First-principles data

Crystal	Space group	Method	n (PBEsol)	Δn (PBEsol)
AuPO3	C2221	PBEsol, on the structure from vdW-DF3-opt2, of the electrons alone	1.867	0.170
FeAgLi2F6	R3	PBEsol, on the structure from r2SCAN+U, of the electrons alone	1.884	0.035